Q: What does r2SCAN ΔSCF give for an In atom (neighbours O at 2.15, 2.17, 2.17, 2.19, 2.19 and 2.23 Å; nearest metal In at 3.19 Å; 2.63 Å from the defect) at interstitial H (charge +1; as a hydroxyl; nearest metals In at 2.6 Å, In at 2.6 Å, Ga at 2.8 Å, In at 2.8 Å and In at 3.2 Å) in indium gallium oxide (amorphous, 3 In per 1 Ga) (remark: not checked against measurements; a learned potential made the glass; includes a lasting rearrangement of the glass; without the cell's charged background, about 0.2 eV higher per unit of positive charge)?
A: The In 3d core-level binding energy shift relative to the In average in the defect-free film is -0.12 eV.

Task: estimate the r2SCAN ΔSCF result for W incorporated on the In sublattice (WIn) in monoclinic IGZO (#10) (Ga and Zn ordered in rows, charge +3, on the In site with 6 O at 2.15 to 2.21 Å, atom: In with 7 O at 2.09 to 2.55 Å, 3.4 Å from the defect) (remark: such values missed their lab check, which had only other elements).
Answer: In 3d binding energy shift with respect to the corresponding site in the pristine bulk 1.22 eV, In 3d BE shift referenced to the mean over In sites in the pristine host 1.20 eV, initial-state term of ΔEB(In 3d) (defective minus perfect crystal, same site) 1.29 eV and screening contribution to the In 3d binding-energy shift with respect to the corresponding site in the pristine crystal -0.07 eV